DFT results

Crystal, Case, Theory, Remark, ZPE-uncorrected reaction energy (electronic energies only) [eV], "ΔrG at 200 °C, pi = 1 bar for every gas [eV]", "ΔrG at 300 °C, pi = 1 bar for every gas [eV]", "ΔrG at 400 °C, pi = 1 bar for every gas [eV]"
reaction MoCp(CO)2(NO)(g) + 2 O3(g) → Mo(s) + 3 CO2(g) + HCN(g) + 3 CO(g) + 2 H2(g), -, rev-vdW-DF2, "this method missed its lab check, putting depositions too far uphill", -11.54, -16.02, -16.85, -17.67
the reaction Rh(hfac)(CO)2(g) + 4 H2(g) → Rh(s) + 3/2 CF3CHO(g) + 5/2 CO(g) + 3/2 CH4(g) + 3/2 HF(g), hfac: hexafluoroacetylacetonate, RPBE//rev-vdW-DF2, "this method missed its lab check, putting depositions too far uphill", -0.76, -2.42, -2.84, -3.24
reaction IrCp(CO)2(g) + 1/2 chd(g) → Ir(s) + 1/2 C6H6(g) + CpH(g) + 2 CO(g), "chd: 1,3-cyclohexadiene", r²SCAN+rVV10//rev-vdW-DF2, "this method missed its lab check, putting depositions too far uphill", 1.22, -0.28, -0.56, -0.83
reaction Ru(MeCp)2(g) + 24 N2O(g) → Ru(s) + 12 CO2(g) + 7 H2(g) + 24 N2(g), -, r²SCAN+rVV10//rev-vdW-DF2, "this method missed its lab check, putting depositions too far uphill", -56.08, -70.42, -72.94, -75.51